Computed values

We ran r²SCAN on MnFeAlSi (Pmmm) and found that its elastic constant (C11) is 238 GPa, its elastic constant (C12) is 76.9 GPa, its elastic constant (C13) is 89.7 GPa, its elastic constant (C22) is 244 GPa, its elastic constant (C23) is 134 GPa and its elastic constant (C33) is 232 GPa.

We ran r²SCAN on HfNiRhPd (Pmmm, orthorhombic) and found that its interband ε2 (3 eV) is 28 and its interband ε2 (5 eV) is 8.7.